First-principles data

With DFT (PBE), we obtain for a neutral C interstitial in Sc4C3N [Pm-3m] (32-atom cell, from the pure elements) (remark: doubtful: it includes the strain energy of another functional's geometry) an energy of formation of -0.9 eV.
Calculations on the (110) surface of tetragonal MnCuZn2 [#123] (7.7 Å thick) with DFT (PBEsol) yield a theoretical band gap of 0.0 eV.